{"formula": "monoclinic Ta5W", "sg": "C2/m", "xc": "r2SCAN+D3(BJ)", "mean density of states in a window of roughly ±0.2 eV centred on EF [states/eV per atom]": 1.050}
{"formula": "rhombohedral SnSi8C", "sg": "R3m", "xc": "r2SCAN+SOC", "mean density of states in a window of roughly ±0.2 eV centred on EF [states/eV per atom]": 0.097}
{"formula": "trigonal V2W", "sg": "P-3m1", "xc": "TM", "mean density of states in a window of roughly ±0.2 eV centred on EF [states/eV per atom]": 1.265, "average vF [10⁵ m/s]": 3.261}
{"formula": "tetragonal BaSr4Ca", "sg": "P4/mmm", "xc": "PBEsol", "mean density of states in a window of roughly ±0.2 eV centred on EF [states/eV per atom]": 1.219, "GH [GPa]": 5.99, "aggregate Young's modulus Y (VRH) [GPa]": 15.44, "elastic stiffness coefficient c11 [GPa]": 13.73, "elastic stiffness coefficient c12 [GPa]": 11.94, "elastic stiffness coefficient c13 [GPa]": 10.50}